First-principles data

GeS2 (space group I-42d), Li substituting for Ge, 1 in 10 | DFT-HSE06 | calculated largest gap near EF 2.415 eV | calculated energy gap between occupied and unoccupied states 0.000 eV | net spin magnetization integrated over the cell 3 μB | maximum local spin moment 0.385 μB; vs experimental value: undoped GeS2 (phase not stated): band gap = 3.4 eV
tetragonal Rh2AgSn2 (space group P4/mbm), (1 0 1) surface plane, t_film = 11.4 Å | DFT-PBEsol | density of states within about 0.2 eV of the Fermi energy 0.479 states/eV per atom